{"compound": "AgScTiS₄", "space_group": "Imma", "method": "r2SCAN", "minimum Ti–S interatomic distance [angstrom]": 2.43, "minimum Ag–S interatomic distance [angstrom]": 2.48, "minimum Sc–S interatomic distance [angstrom]": 2.56}
{"compound": "Ca₂MgAsP", "space_group": "Cmc2₁", "method": "r2SCAN", "minimum Mg–P interatomic distance [angstrom]": 2.53, "minimum Mg–As interatomic distance [angstrom]": 2.70, "minimum Ca–P interatomic distance [angstrom]": 2.86}
{"compound": "V₃CAs", "space_group": "Cmcm", "method": "r2SCAN", "minimum V–C interatomic distance [angstrom]": 1.96, "minimum V–As interatomic distance [angstrom]": 2.52}
{"compound": "La2(CN2)3", "space_group": "C2/m", "method": "r2SCAN", "minimum C–N interatomic distance [angstrom]": 1.21, "minimum La–N interatomic distance [angstrom]": 2.49}